DFT results

## titanium bromide (TiBr2) in C2/m
r2SCAN+D3(BJ) results
calculated electronic gap between occupied and empty levels: 0.194 eV

## La2 O7 Si2 in P1, P incorporated on the O sublattice (site 1 of 14), 1 in 28
DD-r2SCANH results
calculated electronic gap between occupied and empty levels: 3.377 eV
total magnetic moment per cell: 1 μB
largest atomic spin magnetic moment: 0.367 μB

## CrAs2 in Pnn2, neutral As vacancy, 36-atom cell
LDA results
remark: doubtful: the moment doesn't fit the electron count, so bands are partly filled on this k-mesh
calculated electronic gap between occupied and empty levels: 0.000 eV

## Ag3 As1 S4 in I-42m, Se incorporated on the S sublattice, 1 in 32
PBEsol results
calculated electronic gap between occupied and empty levels: 0.189 eV

## As4 Cd2 Ge1 in Pnma, Mo incorporated on the Cd sublattice, 1 in 8
M05-2X results
remark: doubtful: the moment doesn't fit the electron count, so bands are partly filled on this k-mesh
calculated electronic gap between occupied and empty levels: 0.000 eV
total magnetic moment per cell: 1 μB
largest atomic spin magnetic moment: 1.336 μB

## Pb3Sn3S4Se2 in P3m1, neutral Pb-on-Se antisite (next to 6 Sn), 36-atom cell
PBEsol results
calculated electronic gap between occupied and empty levels: 0.000 eV

## intermetallic Fe3Sn7 in Im-3m, neutral missing Fe atom, 40-atom cell
HSE06 results
calculated electronic gap between occupied and empty levels: 0.000 eV

## Cd5 Hg1 Se3 Te3 in P3m1
MS-PBEl results
calculated electronic gap between occupied and empty levels: 0.045 eV

## scandium gallium aluminum nitride (Sc2GaAl2N5) in R3m, Cd incorporated on the Al sublattice (site 2 of 2), 1 in 8
r2SCANh results
calculated electronic gap between occupied and empty levels: 0.000 eV
total magnetic moment per cell: 1 μB
largest atomic spin magnetic moment: 0.104 μB

## ordered GaP0.2Sb0.8 in I-4, Sn incorporated on the Ga sublattice (next to 4 Sb), 1 in 20
PBEsol+D3(BJ) results
calculated electronic gap between occupied and empty levels: 0.000 eV

## rubidium lead oxide (Rb2PbO3) in Pnma, In incorporated on the Pb sublattice, 1 in 4
DD-RSH-CAM results
calculated electronic gap between occupied and empty levels: 3.939 eV
total magnetic moment per cell: 1 μB
largest atomic spin magnetic moment: 0.907 μB

## stannite Cu2ZnGeS4 in I-42m, Ir substituting for Zn, 1 in 4
LDA results
calculated electronic gap between occupied and empty levels: 0.000 eV

## wolframite-type InVO4, Cu incorporated on the In sublattice, 1 in 4
LDA results
calculated electronic gap between occupied and empty levels: 0.047 eV

## As3 Ga5 In1 Sb3 in Pmm2, neutral As on the Sb site (site 1 of 3), 24-atom cell
MS0 results
calculated electronic gap between occupied and empty levels: 0.027 eV

## MnPO4 in Pnma, Ti substituting for Mn, 25% Ti
PBE0 results
remark: not the ground state
calculated electronic gap between occupied and empty levels: 1.395 eV
total magnetic moment per cell: 13 μB
largest atomic spin magnetic moment: 4.231 μB

## tin silicide (SnSi11) in Pm, neutral Si self-interstitial, 24-atom cell
WC results
calculated electronic gap between occupied and empty levels: 0.000 eV

## Ca2 S4 Si1 in Fddd, Y incorporated on the Ca sublattice, 1 in 8
LDA results
calculated electronic gap between occupied and empty levels: 0.000 eV

## yttrium manganese aluminum sulfide (YMnAlS4) in Imma
r2SCAN+rVV10 results
remark: not the ground state
calculated electronic gap between occupied and empty levels: 0.133 eV

## spinel Ni2GeO4, H incorporated on the O sublattice, 1 in 16
WC results
calculated electronic gap between occupied and empty levels: 0.169 eV

## Cs6Li9S2Br13 in P1, far pair
HISS results
calculated electronic gap between occupied and empty levels: 2.950 eV
total magnetic moment per cell: 2 μB
largest atomic spin magnetic moment: 0.598 μB

## CuB4O7 in Cmcm, Ge substituting for B (site 2 of 2), 1 in 16
DD-RSH-CAM results
calculated electronic gap between occupied and empty levels: 4.512 eV
total magnetic moment per cell: 3 μB
largest atomic spin magnetic moment: 0.902 μB

## InAl3P3As in Cm, neutral As vacancy, 48-atom cell
DD-r2SCANH results
calculated electronic gap between occupied and empty levels: 1.124 eV
total magnetic moment per cell: 1 μB
largest atomic spin magnetic moment: 0.122 μB

## strontium tantalum oxide (SrTa4O11) in P6322, Ir incorporated on the Ta sublattice (site 2 of 2), 1 in 8
HSE06 results
calculated electronic gap between occupied and empty levels: 2.233 eV
total magnetic moment per cell: 2 μB
largest atomic spin magnetic moment: 0.988 μB

## Ag2 Al1 As1 S4 in P1, Ge incorporated on the As sublattice, 1 in 4
HSE06 results
calculated electronic gap between occupied and empty levels: 0.618 eV
total magnetic moment per cell: 1 μB
largest atomic spin magnetic moment: 0.181 μB

## In4GaN5 in R3m, Sb substituting for N (site 5 of 5), 1 in 15
r2SCAN results
calculated electronic gap between occupied and empty levels: 0.000 eV

## ordered GaP0.75As0.25 in Pm, neutral missing P atom (site 2 of 6), 32-atom cell
HSE06 results
calculated electronic gap between occupied and empty levels: 0.000 eV

## SnSb2Te4 in R-3m, Nb substituting for Sn, 1 in 4
r2SCAN+rVV10 results
calculated electronic gap between occupied and empty levels: 0.129 eV

## Ga4 Sb2 Sn1 Te1 in I-42m
BEEF-vdW results
calculated electronic gap between occupied and empty levels: 0.070 eV

## lead cadmium telluride (Pb2CdTe3) in Immm, neutral missing Cd atom, 30-atom cell
r2SCAN+rVV10 results
calculated electronic gap between occupied and empty levels: 0.000 eV

## O2 Si1 in C2, Sb incorporated on the Si sublattice (site 4 of 4), 25% Sb
DD-RSH-CAM results
calculated electronic gap between occupied and empty levels: 5.258 eV
total magnetic moment per cell: 1 μB
largest atomic spin magnetic moment: 0.263 μB

## lithium strontium copper fluoride (LiSrCuF6) in P312
DD-RSH-CAM results
calculated electronic gap between occupied and empty levels: 9.520 eV
largest atomic spin magnetic moment: 1.618 μB

## Al1 Ga5 N5 P1 in Cm, C incorporated on the N sublattice (site 4 of 5), 20% C
HSE06 results
calculated electronic gap between occupied and empty levels: 0.000 eV